DFT results

- gas-phase Ir(CH3)F5···Al(CH3)3 adduct formed prior to ligand exchange to Ir(CH3)2F4 and Al(CH3)2F, quartet: ωB97X-D3(BJ) Al-F distance (bond that the reaction forms) 1.73 Å, Al-F Mayer bond order (bond that the reaction forms) 0.77